Crystal	Symmetry	Case	Theory	Result
tetragonal SnSiGe2	P-4m2	substitutional Bi impurity at the Ge site (next to 4 Si), 1 in 16	r2SCAN meta-GGA	unit-cell parameter a 4.169 angstrom; c-axis lattice parameter 11.74 angstrom; average distance from the impurity site to the 4 nearest atoms 2.710 angstrom; relative change in volume per atom 2.806 %
Cs2PdSb2	C2/c	Ag substituting for Pd, 1 in 6	r2SCAN meta-GGA	unit-cell parameter a 7.690 angstrom; b lattice parameter 15.34 angstrom; c-axis lattice parameter 6.808 angstrom; average distance from the impurity site to the 4 nearest atoms 2.818 angstrom; relative change in volume per atom 0.214 %
tetragonal LaCoGeN	P4/nmm	-	r2SCAN meta-GGA	unit-cell parameter a 3.853 angstrom; c-axis lattice parameter 8.539 angstrom; D_calc 7.453 g/cc; average nearest-neighbor distance ⟨d_NN⟩ 2.149 angstrom; average nearest-neighbor distance around Co (CN = 8) 2.509 angstrom
orthorhombic La2Au4ZnGa3	C222	substitutional Zr impurity at the La site, 1 in 6	r2SCAN meta-GGA	unit-cell parameter a 6.254 angstrom; b lattice parameter 6.282 angstrom; c-axis lattice parameter 10.38 angstrom; average distance from the impurity site to the 16 nearest atoms 3.349 angstrom; relative change in volume per atom -1.961 %
trigonal Cd7ZnSe5Te3	P3m1	substitutional Bi impurity at the Se site (site 3 of 5), 1 in 15	r2SCAN meta-GGA	unit-cell parameter a 4.411 angstrom; c-axis lattice parameter 29.18 angstrom; average distance from the impurity site to the 4 nearest atoms 2.832 angstrom; relative change in volume per atom 1.086 %
InAl3N4	R3m	Cd substituting for Al (site 1 of 3), 1 in 12	r2SCAN meta-GGA	unit-cell parameter a 3.216 angstrom; c-axis lattice parameter 32.07 angstrom; average distance from the impurity site to the 4 nearest atoms 2.172 angstrom; relative change in volume per atom 2.804 %
cubic Mg4HfSnO8	F-43m	-	r2SCAN meta-GGA	unit-cell parameter a 8.589 angstrom
A15 Mo3Si	Pm-3n	Nb substituting for Si, 12.5% Nb	r2SCAN meta-GGA	unit-cell parameter a 4.914 angstrom; average distance from the impurity site to the 12 nearest atoms 2.801 angstrom; relative change in volume per atom 1.922 %